Calculated properties

Task: estimate the PET-OMAD-S (machine-learned potential) result for ScYCS (P63mc, no. 186) (remark: without LO-TO splitting).
Answer: highest Γ-point phonon frequency 569 cm^-1

Q: What does HSE06 give for Cu2Ga2Sr3O5Se2 (I4/mmm, no. 139)?
A: The theoretical band gap is 1.10 eV.

Q: What does r2SCAN give for BiLi3O4 (I-43m, no. 217) (lattice fixed to that of Li3NbO4)?
A: The theoretical band gap is 2.01 eV.

Task: estimate the PBEsol result for In3Fe2Mn (Cmmm, no. 65).
Answer: DOS near E_F (about ±0.2 eV) 0.969 states/eV per atom, spin polarisation near the Fermi level -53.19 % and largest atomic spin magnetic moment 2.982 Bohr magnetons

Task: estimate the PBEsol result for VTiO4 (P-421m, no. 113).
Answer: volume per atom 10.0 Å³/atom

Q: What does MACE-MPA-0 (machine-learned potential) give for potarite (HgPd) (+4.5% shear, axes [100] and [001])?
A: The minimum optical phonon frequency ω_min at the Γ point (imaginary modes negative) is 103.8 cm^-1.

Task: estimate the r2SCAN result for weberite-type NbLa3O7 (Pnma, no. 62) (-1.2% equibiaxial strain in (100)) (remark: without LO-TO splitting).
Answer: highest Γ-point phonon frequency 814 cm^-1

Task: estimate the PBEsol result for TaCrF6 (P4/mmm, no. 123) (P4/mmm ordered phase, 33% dissimilar pairs).
Answer: density ρ 4.530 g cm⁻³ and nearest-neighbor distance averaged over all atoms 1.986 Å

Q: What does HSE06 give for Ni5Rh3 (I-4m2, no. 119) (remark: doubtful)?
A: The volume per atom is 12.4 Å³/atom.

Task: estimate the HSE06 result for Ag4Co3IrTe8 (R-3m).
Answer: volume per atom 25.8 Å³/atom

Q: What does rSCAN give for TiCo2IrSi5 (P3m1) (+1% biaxial strain in the (0001) plane)?
A: The theoretical band gap is 0.00 eV.

Q: What does PBEsol give for Ir5CrAs (P4/mmm, no. 123)?
A: The DOS near E_F (about ±0.2 eV) is 0.609 states/eV per atom, the spin polarisation near the Fermi level is 20.03 %, the largest atomic spin magnetic moment is 1.067 Bohr magnetons, the E_MCA/V (easy axis positive) is -3.189 MJ/m³ and the μ_orb of the most magnetic element is 0.075 Bohr magnetons.